Calculated properties

r2SCAN predicts that HfZnN in Pc (NM calculation) has an E_f of -1.20 eV per atom. r2SCAN+rVV10 gives Co2NbAs3 in C2/m a maximum local magnetic moment of 0.81 Bohr magnetons, a saturation magnetic polarisation Js of 0.00 T and an absolute DOS spin polarization at EF of 0.00 %. HSE06 predicts that PbGe2O6 in Pbcn has a theoretical min. direct gap of 2.26 eV. r2SCAN+rVV10 predicts that InCuBi2O6 in P2_1/c has an average volume per atom of 13.5 Å³/atom. r2SCAN+U predicts that SnNi2O4 in Cmmm has a compression modulus of 134 GPa. r2SCAN+rVV10 gives Mg5Se3 in P-3m1 an E_f of -0.89 eV per atom. r2SCAN predicts that Pd5VTe in P4/mmm has a maximum local magnetic moment of 1.91 Bohr magnetons, a saturation magnetic polarisation Js of 0.00 T, an absolute DOS spin polarization at EF of 0.00 % and a ferromagnetic stabilization energy relative to the lowest competing magnetic order of -32 meV per magnetic atom. r2SCAN predicts that TlAuZr in F-43m has a compression modulus of 114 GPa. r2SCAN predicts that Zr2GeN4 in P42/nmc has an average volume per atom of 12.5 Å³/atom. r2SCAN+U gives Ni2NbO5 in Cc an E_f of -1.88 eV per atom. r2SCAN+rVV10 gives CdAl3Sb5 in P3m1 a net spin moment of 0.00 Bohr magnetons per atom. AFQMC on cohesion (with the RPA's size correction) gives BeMgTe2 in P3m1 a cohesive energy from auxiliary-field quantum Monte Carlo of 3.11 eV per atom and a relative correlation contribution to the cohesive energy of 38 %.